Simulation summary

| crystal | symmetry | functional | remark | Ni2P–Co2P mixing energy (P-62m endmembers as reference) [meV per atom] |
|---|---|---|---|---|
| hexagonal CoNiP | P-62m | LDA | doubtful: it includes the strain energy of another functional's geometry | -14.22 |
| Co2Ni4P3 | Amm2 | LAK | doubtful: it includes the strain energy of another functional's geometry | 2.333 |